DFT results

Formula	Space group	Case	Method	Calculated VBM–CBM gap [eV]
Pd$_{6}$La$_{2}$B(0001) surface	P$\bar{3}$m1	10.6 Å thick film	hybrid DFT (HSE06)	0.00